HSE06+D3(BJ) predicts that Al substituting for C (site 3 of 4) in AgC4NH3I in P-1 (1 in 16) has a theoretical energy gap between occupied and unoccupied states of 1.329 eV, a cell spin magnetic moment of 1 Bohr magnetons and a maximum local spin moment of 0.218 Bohr magnetons.
HSE06 hybrid DFT predicts that Co at the Au position in Ba₅Au₂O₈ in I4/mmm (1 of 4 replaced) has a theoretical energy gap between occupied and unoccupied states of 2.571 eV, a cell spin magnetic moment of 2 Bohr magnetons and a maximum local spin moment of 1.856 Bohr magnetons.
PBEsol+D3 predicts that a neutral At vacancy (site 2 of 2) in BiAt in C2/m (24-atom supercell) has a theoretical energy gap between occupied and unoccupied states of 0.000 eV.
HSE06 hybrid DFT predicts that a neutral Ag vacancy (site 1 of 2) in AgH2SO5 in P-1 (36-atom cell) has a theoretical energy gap between occupied and unoccupied states of 1.288 eV, a cell spin magnetic moment of 1 Bohr magnetons and a maximum local spin moment of 0.566 Bohr magnetons.